Calculated properties

r²SCAN predicts that Ba3ZrTi2O9 (P-3m1) has a bulk modulus of 174 GPa.
r2SCAN+rVV10 predicts that C10H14CdN4O4 (P-1) has a bulk modulus of 14 GPa.
r²SCAN predicts that Zr2TiAu (Ama2) has a bulk modulus of 126 GPa.
r2SCAN+rVV10 gives LiAlS3O6Cl4 (Pnma) a bulk modulus of 13 GPa.
r²SCAN predicts that VCrB3 (Cmcm) has a bulk modulus of 260 GPa.
r²SCAN predicts that Y5NiAg4 (P4/mmm) has a bulk modulus of 75 GPa.
r²SCAN predicts that Gd2O2Se (P-3m1) has a bulk modulus of 113 GPa.
r²SCAN gives Ti2TaAl (P4/mmm) a bulk modulus of 121 GPa.
r²SCAN predicts that SrMg6Zn2 (P4/mmm) has a bulk modulus of 40 GPa.
r²SCAN gives SrNi3 (R-3m) a bulk modulus of 77 GPa.
r²SCAN gives cementite-type Pd3P a bulk modulus of 161 GPa.
r²SCAN gives YPtGa2 (Cmcm) a bulk modulus of 117 GPa.
r2SCAN+rVV10 gives TaOI2 (C2/m) a bulk modulus of 44 GPa.
r²SCAN predicts that MgHfPtGa (F-43m) has a bulk modulus of 132 GPa.
r²SCAN predicts that Sr2Zn2Sb2O (P63/mmc) has a bulk modulus of 55 GPa.
r²SCAN gives Li3Ag2Ge3 (Pn-3m) a bulk modulus of 65 GPa.
r²SCAN predicts that ErCoIn5 (P4/mmm) has a bulk modulus of 79 GPa.
r²SCAN predicts that W4FeIr5 (P4/mmm) has a bulk modulus of 336 GPa.
r²SCAN predicts that Ag3In2Sn2 (C2/m) has a bulk modulus of 58 GPa.
r2SCAN+rVV10 gives BaAu2GeSe4 (I222) a bulk modulus of 34 GPa.
r²SCAN gives Hf6RhSe2 (P-62m) a bulk modulus of 140 GPa.
r²SCAN gives Y2Pt6P (R-3m) a bulk modulus of 187 GPa.
r²SCAN predicts that MgTeF6 (R-3) has a bulk modulus of 18 GPa.
r²SCAN gives SbO(AsO4) (C2/c) a bulk modulus of 85 GPa.